r2SCAN+D4 gives CuC4N3 (P1) a net magnetic moment of 0.00 μB/atom.
r2SCAN+rVV10 gives Tl3BaInI6 (Cmc21) a net magnetic moment of 0.00 μB/atom.
DFT (PBE) predicts that Y2Zn2In (P4/mbm) has a net magnetic moment of 0.00 μB/atom.
r2SCAN meta-GGA gives La3AgGeO7 (P63) a net magnetic moment of 0.00 μB/atom.